Computed values

Crystal & Method & Remark & E^f[D^0] with fcc Ni as the Ni reservoir [eV] \\
\hline
Ni interstitial impurity inside a free-standing trigonal-prismatic (2H) MoS$_2$ monolayer & r2SCAN+rVV10 & the same atoms are lower as another defect; not checked against measurements & 6.53 \\